We ran hybrid DFT (HSE06) on cubic Fr<sub>2</sub>BaSrF<sub>6</sub> (space group Fm-3m, #225) ((111)-plane biaxial strain: +1%) (remark: without LO-TO splitting) and found that its maximum zone-center phonon frequency (no LO-TO splitting) is 410 cm^-1.

We ran GW (G0W0 from HSE06) on cubic Ca<sub>2</sub>ScTaO<sub>6</sub> (space group Fm-3m, #225) and found that its calculated bandgap energy is 5.61 eV.

When cubic Cs<sub>2</sub>LiBiBr<sub>6</sub> (space group Fm-3m, #225) is calculated with GW (G0W0 from r2SCAN), the calculated smallest valence-to-conduction band gap at the same k-point is 5.152 eV.

When rhombohedral Mn<sub>2</sub>Ge<sub>2</sub>STe<sub>3</sub> (space group R3m, #160) is calculated with optB88-vdW (remark: not the ground state; doubtful: it includes the strain energy of another functional's geometry), the formation energy is -0.11 eV atom⁻¹.

When cubic zirconium monosilicide (space group F-43m, #216) is calculated with DFT (r2SCAN), the formation energy is 0.34 eV atom⁻¹. Experiment gives ZrSi (phase not stated) a formation enthalpy of -0.8027 eV/atom.

We ran DFT (r2SCAN) on monoclinic Th<sub>4</sub>N<sub>4</sub>ClF<sub>3</sub> (space group Cm, #8) and found that its mass density is 8.125 g cm⁻³, its mean NN distance is 2.443 Å, its a is 16.11 Å, its b lattice parameter is 3.989 Å, its unit-cell parameter c is 6.916 Å and its angle β between the conventional lattice vectors a and c is 98.09 degrees.

When rhombohedral Mg<sub>2</sub>Hg<sub>2</sub>Se<sub>3</sub>Te (space group R3m, #160) ((11-20)-plane biaxial strain: -1%) is calculated with r2SCANh, the calculated bandgap energy is 0.85 eV.

We ran DFT (r2SCAN) on CdHg3SSe2Te (space group Cm) and found that its mean nearest-neighbour (NN) distance of cadmium for a coordination number of 4 is 2.676 Å and its mean nearest-neighbour (NN) distance of mercury for a coordination number of 4 is 2.694 Å.

We ran hybrid DFT (HSE06) on hexagonal NaICl<sub>2</sub> (space group P6<sub>3</sub>/mmc, #194) and found that its conduction-band effective mass is 0.57 mₑ.

When rock-salt SrO (space group Fm-3m) (+2.4% biaxial strain in the (110) plane, other dimensions held) is calculated with hybrid DFT (HSE06), the calculated smallest valence-to-conduction band gap at the same k-point is 4.893 eV. When unstrained SrO (NaCl type, Fm-3m) is measured, the smallest direct gap is 5.79 eV (single crystal, 2 K, direct gap at X point).

When orthorhombic TaTi<sub>2</sub> (space group Cmmm, #65) is calculated with r2SCAN+D3(BJ), the cell volume per atom is 17.0 Å^3/atom.

When orthorhombic CaZn<sub>3</sub>S<sub>2</sub>Se<sub>2</sub> (space group Amm2, #38) is calculated with DFT-PBEsol, the formation energy is -0.96 eV atom⁻¹.